{"compound": "chlorinated monoclinic HfO2(-111), with 2.3 terminal Cl and 6.9 bridging Cl per nm²", "system": "one impact of a neutral 25 eV Ar atom, incident along the normal, aimed at a point 0.1 Å from the highest Hf atom, on a line that passes 0.10 Å from Hf at the top and 1.27 Å from O 1.5 Å below the top, slab at 0 K", "method": "r2SCAN molecular dynamics", "remark": "the total energy wasn't well conserved; one trajectory, not a mean", "highest single-atom oxygen recoil energy in the target [eV]": 0.94, "highest single-atom hafnium recoil energy in the target [eV]": 7.78}
{"compound": "sapphire (aluminium oxide)", "system": "Ca-for-Al substitution neighboring H at an interstitial site, ground-state configuration in each charge state", "method": "hybrid DFT (HSE06)", "remark": "not checked against measurements", "ΔV_rel (q = +1, EF = EV) [Å3]": 14.4, "Ω_rel for q = +1 with EF at the conduction-band minimum [Å3]": 22.7}
{"compound": "adsorbate-free TiN(100)", "system": "one impact of a neutral 50 eV Ar atom, polar angle 0°, impact parameter 0.63 Å relative to the outermost N and 1.49 Å relative to Ti 0.2 Å below the top, 0 K, depth referenced to the highest host atom (negative above)", "method": "r2SCAN molecular dynamics", "remark": "one trajectory, not a mean", "E_kin of the projectile at 24.6 fs [eV]": 17.54, "E_kin of the projectile at 31.9 fs [eV]": 8.09, "E_kin of the projectile at 93 fs [eV]": 2.02, "E_kin of the projectile at 149.4 fs [eV]": 3.72, "E_kin of the projectile at 174.8 fs [eV]": 7.74, "E_kin of the projectile at 204.8 fs [eV]": 9.13}
{"compound": "wurtzite AlN", "space_group": "P63mc", "system": "B on Al's site next to Zr on Al's site, charge 0, spin 1/2, about C1 symmetry, nucleus: Al with 4 N at 1.87 to 1.94 Å, 2.89 Å from the atom with the most spin", "method": "r2SCAN on HSE06 geometries", "remark": "the isotropic part lacks core polarization", "²⁷Al isotropic hyperfine coupling constant [MHz]": -2.83, "²⁷Al anisotropic hyperfine constant b (A∥ = a + 2b) [MHz]": 2.99}
{"compound": "monoclinic zirconium oxide", "system": "Cl-for-O substitution neighboring a Hf-for-Zr substitution, charge 0, spin 1/2, on the O site with 3 Zr at a mean 2.09 Å, about C1 symmetry, nucleus: Hf with 6 O at 2.03 to 2.34 Å and 1 Cl at 2.42 Å, part of the defect, 4.63 Å from the atom with the most spin", "method": "hybrid DFT (HSE06)", "remark": "hardly checked against measurements for such a metal; the isotropic part lacks core polarization", "¹⁷⁷Hf isotropic hyperfine parameter a_iso [MHz]": 1.36, "¹⁷⁷Hf anisotropic hyperfine parameter b (A∥ = a + 2b) [MHz]": 0.13}
{"compound": "reaction Mo(N(CH3)2)4(g) + 32/13 BH3(g) → Mo(s) + 32/13 BH2N(CH3)2(g) + 8/13 HN(CH3)2(g) + 6/13 N2(g) + 24/13 CH4(g)", "method": "optB88-vdW//rev-vdW-DF2", "remark": "this method missed its lab check, putting depositions too far uphill", "ΔE_rxn (electronic) [eV]": -6.46, "Gibbs reaction energy at 200 °C, all gases at 1 bar each [eV]": -7.48, "Gibbs reaction energy at 300 °C, all gases at 1 bar each [eV]": -7.72, "Gibbs reaction energy at 400 °C, all gases at 1 bar each [eV]": -7.96}
{"compound": "ZrO2 (polar orthorhombic, No. 29) doped with Al and V on 3.12% and 3.12% of the cation sites respectively", "system": "0 GPa, one Zr30AlVO64 quasirandom supercell, spatially uniform +P to −P switching, tetragonal pathway", "method": "r2SCAN+rVV10", "remark": "not checked against measurements", "polarization switching barrier [meV per formula unit]": 20.5, "energy of the switched state referenced to the as-built state, dopants staying on the same sites [meV per formula unit]": 3.2, "half the switched polarization along c [μC cm⁻²]": 46.0}
{"compound": "ZrS2-supported SnSSe layer (Se-Sn-S bottom to top) under the AbC AbC → AbC BcA sliding transition", "system": "anion positions in capital letters, lowest plane first, strained to remove the lattice mismatch", "method": "DFT (LDA)", "remark": "not checked against measurements", "lattice constant a [Å]": 3.650, "change in the electrostatic potential discontinuity, top-side minus bottom-side vacuum [mV]": -88.8, "switchable P_2D (half the absolute change in vertical dipole per area) [pC/m]": 0.393, "energy barrier for sliding out of AbC AbC stacking [meV per unit cell]": 26.46, "sliding barrier normalized by interface area, out of AbC AbC stacking [meV/Å²]": 2.293, "sliding energy barrier from AbC BcA stacking [meV per unit cell]": 2.65}
{"compound": "a 5-layer stack of MoS2 in AbA BcB AbA BcB CbC stacking", "system": "sites lettered from the bottom, anions in capitals", "method": "rev-vdW-DF2", "remark": "not checked against measurements; this method probably binds layers somewhat too strongly", "binding energy per pair of adjacent layers [meV/Å²]": 22.69}
{"compound": "4H-carborundum", "space_group": "P6_3mc", "system": "Al-for-C substitution, k configuration on the C sublattice, M(q = +3) = 2 μ_B, M(q = +2) = 1 μ_B", "method": "DD-r2SCAN", "remark": "the spin is unsure; the same atoms are lower as another defect", "total mass-weighted distortion ΔQ (+3/+2) [amu^½ Å]": 1.18, "largest shift in atomic position between the relaxed +3 and +2 charge states [Å]": 0.15}
{"compound": "amorphous SiO2 with 4.1 OH per nm²", "system": "reaction O-H* + O-Zr(NEt2)3* → (O)2Zr(NEt2)2* + HNEt2 (later ligand exchange; following O-H* + Zr(NEt2)4 → O-Zr(NEt2)3* + HNEt2; the grafted Zr is bonded to one O of the surface), 1.45 nm² cell", "method": "r2SCAN+rVV10", "remark": "one patch of a glass that a learned potential made", "TS bond length of the new H-N bond [Å]": 1.32, "TS bond length of the new Zr-O bond [Å]": 3.28, "saddle-point distance R(O···H) of the bond broken in the reaction [Å]": 1.18, "saddle-point distance R(Zr···N) of the bond broken in the reaction [Å]": 2.17, "lower limit on νi of the TS imaginary mode [cm^-1]": 564}
{"compound": "bare ZrN(100)", "system": "ordered monolayer of the carboxylic acid C9H18O2 (R-COOH → RCOO* + ½ H2, R = octyl), 3.82 molecules per nm², 2 per cell", "method": "optB88-vdW on rev-vdW-DF2 geometries", "remark": "not checked against measurements; noisy by about 0.05 eV", "φ (uncoated substrate) [eV]": 2.70}
{"compound": "amorphous Si3N4 surface with 4.3 NH2 and 4.3 NH groups per nm²", "system": "surface Si atom (bonded to 3 N, and to O of the adsorbate; 1.8 Å below the adsorbate-free surface's top heavy atom) beside reacted 2,2,6,6-tetramethyl-3,5-heptanedione (enol) (inserted into a surface Si-N bond), adsorbed at an areal density of 0.43/nm²", "method": "r2SCAN on r2SCAN+rVV10 geometries", "remark": "one small patch, and a learned potential made the glass; the surface is metastable, as it has a lower form; other products may be lower", "Si Bader charge (ground state) [e]": 3.09, "final-state partial charge on Si from Bader analysis, including the charge of the core hole [e]": 3.02}
{"compound": "amorphous Ga-Zn oxide (Ga:Zn = 1:2)", "system": "O atom (bonded to 1 Ga and 2 Zn; 3.04 Å from the defect) at an O vacancy (charge 0; the missing O was bonded to 2 Ga and 2 Zn; nearest metals Ga at 1.5 Å, Zn at 1.5 Å, Ga at 1.9 Å, Zn at 2.9 Å and Ga at 3.5 Å)", "method": "HSE06 on r2SCAN geometries", "remark": "such values missed their lab check; a learned potential made the glass", "C_Q (e²qQ/h) of ¹⁷O [MHz]": 3.47}
{"compound": "WC", "space_group": "P-6m2", "system": "dissolved Fe, rich limits set by the pure elements or spontaneous vacancies, ignoring other compounds", "method": "optB86b-vdW on r2SCAN geometries", "remark": "the same calculation in r2SCAN missed its lab check", "activation energy for W-vacancy-mediated diffusion at equilibrium under W-rich conditions, referenced to the most stable site [eV]": 10.04, "equilibrium Ea for W-vacancy-assisted diffusion from the ground-state site, C-rich [eV]": 9.55}
{"compound": "adsorbate-free RuAl(110)", "system": "ordered monolayer of the alkyne C12H5F17 (R-C≡CH → RCC* + ½ H2, R = 1H,1H,2H,2H-perfluorodecyl), molecular coverage 2.28 nm⁻², 2 per periodic cell", "method": "rev-vdW-DF2", "remark": "this kind of calculation missed its lab check; r2SCAN+rVV10's magnetism here may be an artefact", "adlayer thickness from the outermost atom of the uncoated surface to that of the adsorbates, disregarding hydrogen [Å]": 10.7}